{"compound": "tetragonal YbB4 (ytterbium tetraboride)", "space_group": "P4/mbm", "method": "DFT-r2SCAN", "states at the Fermi level per eV per atom of its element (Yb 5d)": 0.20, "states at the Fermi level per eV per atom of its element (Yb 4f)": 1.81, "states at the Fermi level per eV per atom of its element (B 2p)": 0.075}
{"compound": "monoclinic ErCeK2Se4", "space_group": "P2/m", "method": "r²SCAN+rVV10 shifted to the HSE06 gap", "remark": "4f levels left out", "onset of direct absorption at 1 per μm [eV]": 2.93, "computed onset above band gap [eV]": 0.15, "onset of direct absorption at 10 per μm [eV]": 4.94, "direct absorption at 589 nm [per μm]": 0.00, "efficiency of an ideal solar cell 0.5 μm thick by direct absorption [%]": 3.6}
{"compound": "trigonal CaTiP2O8", "space_group": "P-3m1", "method": "DFT-r2SCAN", "shear modulus [GPa]": 52.8, "Young's modulus [GPa]": 134, "Poisson ratio": 0.27, "density [g/cm³]": 3.14, "hydrostatic bulk modulus [GPa]": 89.1, "universal anisotropy index": 1.0}
{"compound": "Mn2Am3Sb3O14", "space_group": "R-3m", "method": "r²SCAN+U", "energy above hull [meV/atom]": 0.0, "density [g/cm³]": 8.34, "formation energy with spin-orbit coupling [eV/atom]": -2.433}
{"compound": "orthorhombic Ta2CrO5N", "space_group": "Pmn2_1", "method": "r²SCAN+U", "gap slope with pressure [meV/GPa]": -4.2, "computed gap slope with log volume [eV]": 1.00, "computed least direct gap slope with log volume [eV]": 0.55, "log moment slope with log volume": 0.25, "hydrostatic bulk modulus [GPa]": 237}
{"compound": "YScGaAl", "space_group": "F-43m", "method": "DFT-r2SCAN", "electrons per atom (filled shells, Y 4d)": 2.4, "band centre from the Fermi level (filled shells, Y 4d) [eV]": -2.44, "electrons per atom (filled shells, Sc 3d)": 1.8, "band centre from the Fermi level (filled shells, Sc 3d) [eV]": -1.71, "electrons per atom (filled shells, Ga 4s)": 1.2, "band centre from the Fermi level (filled shells, Ga 4s) [eV]": -6.70}
{"compound": "CaAu2In3", "space_group": "Pmc21", "method": "DFT-r2SCAN", "electrons per atom (filled shells, Au 5d)": 9.6, "band centre from the Fermi level (filled shells, Au 5d) [eV]": -5.04, "electrons per atom (filled shells, In 5s)": 1.3, "band centre from the Fermi level (filled shells, In 5s) [eV]": -5.35, "electrons per atom (filled shells, In 5p)": 2.2, "band centre from the Fermi level (filled shells, In 5p) [eV]": -3.28}
{"compound": "AgBiSF2", "space_group": "Cmcm", "method": "r²SCAN shifted to the HSE06 gap", "refractive index at long wavelengths": 2.22, "electronic permittivity": 4.92, "refractive index at 589 nm": 2.32, "birefringence at long wavelengths": 0.188, "birefringence at 589 nm": 0.238, "Abbe number": 15}
{"compound": "triclinic C7H7Cl2NO2S", "space_group": "P-1", "method": "r²SCAN+rVV10", "electrons per atom (filled shells, C 2p)": 2.8, "band centre from the valence band top (filled shells, C 2p) [eV]": -5.13, "electrons per atom (filled shells, H 1s)": 0.6, "band centre from the valence band top (filled shells, H 1s) [eV]": -6.21, "electrons per atom (filled shells, O 2p)": 4.8, "band centre from the valence band top (filled shells, O 2p) [eV]": -3.89}
{"compound": "cubic CoMnNbHf", "space_group": "F-43m", "method": "DFT-r2SCAN", "states at Fermi level with spin-orbit coupling [per eV per atom]": 0.45, "cohesive energy with spin-orbit coupling [eV/atom]": 5.17}
{"compound": "Ba2HgO2At2", "space_group": "C2/m", "method": "r²SCAN with spin–orbit coupling", "valence spin splitting [meV]": 0.00, "valence spin splitting coefficient α [eV Å]": 0.00, "conduction spin splitting [meV]": 0.00, "conduction spin splitting coefficient α [eV Å]": 0.00}
{"compound": "tetragonal Zn2Ba2GeSi", "space_group": "P4mm", "method": "DFT-r2SCAN", "electrons per atom (filled shells, Ge 4p)": 4.2, "band centre from the Fermi level (filled shells, Ge 4p) [eV]": -2.03, "electrons per atom (filled shells, Si 3p)": 4.1, "band centre from the Fermi level (filled shells, Si 3p) [eV]": -2.13}
{"compound": "tetragonal Hg2Cs3Cl7", "space_group": "I4/mmm", "method": "r²SCAN+rVV10 shifted to the HSE06 gap", "refractive index at long wavelengths": 1.87, "electronic permittivity": 3.49, "refractive index at 589 nm": 1.95, "birefringence at long wavelengths": 0.003, "birefringence at 589 nm": 0.011, "onset of direct absorption at 1 per μm [eV]": 2.89}
{"compound": "orthorhombic ZnCa2Ge3", "space_group": "Pmm2", "method": "DFT-r2SCAN", "colour CIELAB (L*)": 69, "colour CIELAB (a*)": -2, "colour CIELAB (b*)": -11, "colour CIELAB (C*)": 11}
{"compound": "Zr4GeP2", "space_group": "Cmcm", "method": "DFT-r2SCAN", "interband ε2 (0.5 eV)": 59, "interband ε2 (0.75 eV)": 52, "interband ε2 (1 eV)": 43, "interband ε2 (1.25 eV)": 31, "interband ε2 (1.5 eV)": 21, "interband ε2 (2 eV)": 15}
{"compound": "tetragonal Rh4CrMg3", "space_group": "P4/mmm", "method": "DFT-r2SCAN", "largest spin moment within a sphere [μB]": 2.68}
{"compound": "monoclinic Sn2In2Ba3", "space_group": "C2/m", "method": "DFT-r2SCAN", "volume [Å³ per atom]": 38.5}
{"compound": "ZrPtZn11", "space_group": "C2/m", "method": "DFT-r2SCAN", "permittivity at 633 nm (ε1)": -4.3, "permittivity at 633 nm (ε2)": 20}
{"compound": "rhombohedral Al3VSc2", "space_group": "R-3m", "method": "DFT-r2SCAN", "plasma frequency [eV]": 2.63, "rms Fermi velocity [×10⁵ m/s]": 3.01, "resistivity times mean free path [×10⁻¹⁶ Ω m²]": 22.7, "lowest plasma frequency [eV]": 1.22, "highest plasma frequency [eV]": 3.10, "resistivity times mean free path along best axis [×10⁻¹⁶ Ω m²]": 16.5}
{"compound": "Na3Sr3Sb2As", "space_group": "P-62m", "method": "r²SCAN+rVV10", "electrons per atom (filled shells, As 4p)": 4.8, "band centre from the valence band top (filled shells, As 4p) [eV]": -1.15}
{"compound": "monoclinic TbI3O9", "space_group": "P2_1/c", "method": "r²SCAN shifted to the HSE06 gap", "remark": "4f levels left out", "onset of direct absorption at 1 per μm [eV]": 5.09, "computed onset above band gap [eV]": 0.08, "onset of direct absorption at 10 per μm [eV]": 5.22, "direct absorption at 589 nm [per μm]": 0.00, "efficiency of an ideal solar cell 0.5 μm thick by direct absorption [%]": 0.0}
{"compound": "cubic GaRhSb", "space_group": "F-43m", "method": "DFT-r2SCAN", "states at the Fermi level [per eV per atom]": 0.38}
{"compound": "tetragonal NiTiBaAs2", "space_group": "I-4m2", "method": "DFT-r2SCAN", "nearest neighbours (Ni–As) [Å]": 2.47, "nearest neighbours (Ti–As) [Å]": 2.47, "nearest neighbours (Ba–As) [Å]": 3.44}
{"compound": "Fe4Te3Se", "space_group": "Cmm2", "method": "r²SCAN+rVV10", "volume [Å³ per atom]": 24.1}